First-principles data

Compound & Case & Method & Attractive force drawing Si back to the surface after 6.72 fs [eV/Å] & Attractive force drawing Si back to the surface after 14.07 fs [eV/Å] & Attractive force drawing Si back to the surface after 20.79 fs [eV/Å] & Attractive force drawing Si back to the surface after 29.3 fs [eV/Å] & Attractive force drawing Si back to the surface after 38.2 fs [eV/Å] & Attractive force drawing Si back to the surface after 49.73 fs [eV/Å] \\
\hline
clean Si0.5Ge0.5(100) p(2x2) slab with tilted dimers & recoil ejection of Si from the surface, kick along the outward normal to the Si atom, which has 3 Si-Ge and 1 Si-Si bonds to the surface and lies 1.55 Å below the highest atom, 1.22 nm² cell at 0 K, one trajectory after a recoil of 9.686 eV & r2SCAN molecular dynamics & 3.38 & 3.37 & 2.12 & 1.06 & 1.73 & 1.97 \\